Simulation summary

crystal & system & theory & remark & result \\
\hline
gaseous MgF(NH2) & name: amidofluoromagnesium & binary-encounter-Bethe (BEB) theory on G0W0 levels//ωB97X-D3(BJ) & this method missed its lab check & peak total electron-impact ionization cross section 6.65 Å² \\
gaseous GeH(OMe)3 & name: trimethoxygermane & binary-encounter-Bethe (BEB) theory on Hartree-Fock orbitals with an ωB97M-V threshold & this method missed its lab check & peak total electron-impact ionization cross section 15.5 Å² \\
gaseous ZnMe(NMe2) & name: (dimethylamido)(methyl)zinc & binary-encounter-Bethe (BEB) theory on G0W0 levels//ωB97X-D3(BJ) & this method missed its lab check & peak total electron-impact ionization cross section 14.9 Å² \\
gaseous Zr(iPr)(OMe)3 & name: isopropyltrimethoxozirconium & binary-encounter-Bethe (BEB) theory on G0W0 levels//ωB97X-D3(BJ) & not checked against measurements & peak total electron-impact ionization cross section 29.4 Å²; electron energy at the peak of the ionization cross section 76 eV \\
gaseous TaHCl4 & name: tetrachlorohydridotantalum & binary-encounter-Bethe (BEB) theory on G0W0 levels//ωB97X-D3(BJ) & not checked against measurements & peak total electron-impact ionization cross section 18.2 Å²; electron energy at the peak of the ionization cross section 69 eV \\
gaseous IrOCl & name: chlorooxoiridium & binary-encounter-Bethe (BEB) theory on G0W0 levels//ωB97X-D3(BJ) & not checked against measurements & peak total electron-impact ionization cross section 10.4 Å²; electron energy at the peak of the ionization cross section 78 eV \\
gaseous Co(CF3)(CO)3 & name: tricarbonyl(trifluoromethyl)cobalt & binary-encounter-Bethe (BEB) theory on Hartree-Fock orbitals with an ωB97M-V threshold & not checked against measurements; its ionization threshold is unsure; a ground state's spin is unsure & peak total electron-impact ionization cross section 14.7 Å²; electron energy at the peak of the ionization cross section 115 eV \\
gaseous WF5(NEtMe) & name: (ethylmethylamido)pentafluorotungsten & binary-encounter-Bethe (BEB) theory on G0W0 levels//ωB97X-D3(BJ) & not checked against measurements & peak total electron-impact ionization cross section 20.1 Å²; electron energy at the peak of the ionization cross section 96 eV \\
gaseous P(NH2)2 & name: diamidophosphorus & binary-encounter-Bethe (BEB) theory on Hartree-Fock orbitals with an ωB97M-V threshold & this method missed its lab check & peak total electron-impact ionization cross section 8.83 Å² \\
gaseous FeF(CO)3 & name: tricarbonylfluoroiron & binary-encounter-Bethe (BEB) theory on G0W0 levels//ωB97X-D3(BJ) & not checked against measurements; a ground state's spin is unsure & peak total electron-impact ionization cross section 14.1 Å²; electron energy at the peak of the ionization cross section 102 eV \\